First-principles data

Compound  Space group  System  Functional  Theoretical lowest direct bandgap [eV]
LuMoO4Cl  P-1  +2% biaxial strain in the (001) plane, other dimensions held  hybrid DFT (HSE06)  4.239
hafnium nitride iodide  P4/nmm  fixed ThNI cell  HSE06+D3(BJ)  1.968